| Formula | Case | Functional | Remark | Ru–O bond length [Å] | Smallest bonded Ru–Ru distance [Å] | Longest Ru-Ru bond distance [Å] | Ruthenium–chlorine bond distance to the adsorbate [Å] |
|---|---|---|---|---|---|---|---|
| Ru(0001)-p(2×2)-O (θ = 1/4, hcp sites) | surface Ru atom (bonded to O and 9 Ru, and to Cl of the adsorbate; 1.1 Å below the adsorbate-free surface's top heavy atom; one of 4 alike) beside reacted Si(nPr)Cl3 (split into C3H7ClSi (on O and Ru) and 2 × Cl (on Ru)), coverage 0.99 × 10¹⁴ cm⁻² | r2SCAN+rVV10 | other products may be lower | 2.03 | 2.58 | 2.82 | 2.49 |